Computed values

Tl<sub>2</sub>VBr<sub>4</sub> (space group Pbam, orthorhombic); r2SCAN+U+rVV10; mean electron mass 0.52 electron masses
Sr3La4O9 (space group R3); r2SCAN meta-GGA; mean electron mass 0.66 electron masses
CdBr (space group C2/m, monoclinic); r2SCAN+rVV10; mean electron mass 0.55 electron masses
ZnIn<sub>2</sub>SnAs<sub>4</sub> (space group I-42m, tetragonal); r2SCAN+rVV10; mean electron mass 0.03 electron masses
Rb<sub>2</sub>BaSrCl<sub>6</sub> (space group P2<sub>1</sub>/c, monoclinic); r2SCAN+rVV10; mean electron mass 0.44 electron masses
Sc<sub>2</sub>OSe<sub>2</sub> (space group C2/m, monoclinic); r2SCAN meta-GGA; mean electron mass 1.30 electron masses
SrGe<sub>2</sub>O<sub>5</sub> (space group Cmce, orthorhombic); r2SCAN meta-GGA; mean electron mass 0.32 electron masses
RaCa<sub>2</sub>In<sub>6</sub>O<sub>12</sub> (space group P-6, hexagonal); r2SCAN meta-GGA; mean electron mass 0.26 electron masses
K3Pr3ZrS8 (space group R-3m); r2SCAN+rVV10; mean electron mass 0.67 electron masses
NaCa<sub>2</sub>Cl<sub>5</sub> (space group Cmcm, orthorhombic); r2SCAN+rVV10; mean electron mass 0.48 electron masses
Rb2ZrSi3O9 (space group P63/m); r2SCAN meta-GGA; mean electron mass 0.65 electron masses
RbZn<sub>2</sub>(HPO<sub>4</sub>)(PO<sub>4</sub>) (space group P-1, triclinic); r2SCAN meta-GGA; mean electron mass 0.53 electron masses
Bi<sub>2</sub>NpMoO<sub>8</sub> (space group Cmmm, orthorhombic); r2SCAN meta-GGA; mean electron mass 0.83 electron masses
CeCmCl5 (space group P21/m); r2SCAN+U; mean electron mass 16.00 electron masses
Pr2OCl3 (space group C2/m); r2SCAN+rVV10; mean electron mass 3.30 electron masses
CsMg4AsP2 (space group P4/mmm); r2SCAN+rVV10; mean electron mass 0.36 electron masses
Ba<sub>5</sub>In<sub>2</sub>Al<sub>2</sub>IrO<sub>13</sub>Cl (space group P6<sub>3</sub>/mmc, hexagonal); r2SCAN meta-GGA; mean electron mass 7.60 electron masses
SrCu<sub>2</sub>GeS<sub>4</sub> (space group P3<sub>2</sub>21, trigonal); r2SCAN meta-GGA; mean electron mass 0.66 electron masses
C<sub>14</sub>H<sub>14</sub>CdCl<sub>2</sub>N<sub>2</sub>O (space group P-1, triclinic); r2SCAN+rVV10; mean electron mass 14.00 electron masses
Bi3CoO7 (space group Ama2); r2SCAN+U; mean electron mass 1.70 electron masses
P<sub>4</sub>O<sub>3</sub>S<sub>6</sub> (space group P2<sub>1</sub>/m, monoclinic); r2SCAN+rVV10; mean electron mass 2.20 electron masses
Cs<sub>2</sub>RbRh<sub>3</sub>F<sub>12</sub> (space group R-3m, rhombohedral); r2SCAN meta-GGA; mean electron mass 4.70 electron masses
CaLaAsS (space group R3m); r2SCAN+rVV10; mean electron mass 0.36 electron masses
Ca2PbAlF9 (space group P-1); r2SCAN+rVV10; mean electron mass 1.80 electron masses
C14H14IN3O2 (space group P-1); r2SCAN+rVV10; mean electron mass 3.10 electron masses
As<sub>2</sub>TeSe<sub>2</sub> (space group C2/m, monoclinic); r2SCAN+rVV10; mean electron mass 0.20 electron masses
Na<sub>6</sub>Sr<sub>3</sub>P<sub>4</sub>S<sub>16</sub> (space group R3m, rhombohedral); r2SCAN meta-GGA; mean electron mass 1.60 electron masses
Rb4ZnBi2 (space group R-3m); r2SCAN+rVV10; mean electron mass 0.22 electron masses
Na<sub>2</sub>Ta<sub>2</sub>SeS<sub>3</sub> (space group P3m1, trigonal); r2SCAN meta-GGA; mean electron mass 0.55 electron masses
KLiAl<sub>2</sub>Cl<sub>8</sub> (space group R-3, rhombohedral); r2SCAN+rVV10; mean electron mass 0.45 electron masses
SrCo(PO<sub>4</sub>)<sub>2</sub> (space group P-1, triclinic); r2SCAN+U; mean electron mass 5.20 electron masses
LiGaSnSe<sub>4</sub> (space group I-4, tetragonal); r2SCAN+rVV10; mean electron mass 0.32 electron masses